At the r2SCAN level, the B_i defect in Zr4CN3 (R-3m) shows a change in total magnetic moment of the cell on adding one B atom of 0.00 Bohr magnetons.